Calculated properties

The etch reaction HfF4(s) + 2 CH3OH(g) → HfF2(OCH3)2(g) + 2 HF(g) of HfF4 bulk (C2/c) was studied in ωB97M-V//r2SCAN+rVV10 (remark: only r2SCAN+rVV10 has a lab check's verdict), where its energy change of the overall reaction per etched atom equals 3.52 eV.